Simulation summary

[rev-vdW-DF2//r²SCAN+rVV10] bare Co(0001), reaction Hacac → C5H7O2* + H* (by C-H scission; Hacac = acetylacetone (enol)), 0.84 nm² cell (remark: not checked against measurements): reaction energy (from the separated reactants to the adsorbed products, with the surface annealed) = -1.27 eV
[r²SCAN+rVV10] otherwise H-covered Si(110), reaction I* + H* → HI(g) (recombinative desorption) at two top atoms that surface each other across a trough (Si-I and Si-H), 1.25 nm² cell (remark: not checked against measurements): reaction energy (to the separated products) = 3.17 eV
[ωB97M-V//r²SCAN+rVV10] a-HfO2 (6.7 OH/nm²), reaction [C4H9S]* + Hf(OtBu)4 → OtBu* + [C4H9S]Hf(OtBu)3 (Hf(OtBu)4 = tetrakis(tert-butoxo)hafnium) at a full inhibitor layer of butanethiol (bound by BuSH + OH* → C4H9S* + H2O; 3.3 per nm²), less one molecule per cell,, 1.19 nm² of surface per supercell (remark: not checked against measurements; one patch of a glass that a learned potential made): reaction energy (from the separated reactants to the separated products) = 1.34 eV
[RPBE//rev-vdW-DF2] elementary step NH3* + O* → NH2* + OH* on β-Mo2N(001) with mixed Mo/N termination (remark: not checked against measurements; the program warned about an electronic state): reaction energy (each species adsorbed separately) = 0.17 eV
[rev-vdW-DF2] CH2C(O)CHC(CH2)O* + O* -> CH2C(O)CHC(CH)O* + OH* on Mo (111) (remark: not checked against measurements): reaction energy (each species adsorbed separately) = 0.64 eV
[RPBE//rev-vdW-DF2] the reaction N2* → 2 N* on Ir(211) precovered with 11.0 F per nm², 1.09 nm² cell (remark: not checked against measurements; the layer rearranges into a higher form than its reference, and a lower one may exist): reaction energy (each species adsorbed separately) = 1.99 eV
[ωB97M-V//r²SCAN+rVV10] amorphous SiO2 with 4.1 OH per nm², reaction triazole → C2H2N3* + H* (by N-H scission, opening one of the surface's Si-O bonds; triazole = 1,2,4-triazole), 1.45 nm² cell (remark: not checked against measurements; one patch of a glass that a learned potential made; the slab has a lower form): reaction energy (from the separated reactants to the adsorbed products) = -0.07 eV
[RPBE//rev-vdW-DF2] CH2CHCHCO* + O* -> CHCHCHCO* + OH* on Rh (211) (remark: not checked against measurements): reaction energy (each species adsorbed separately) = -0.03 eV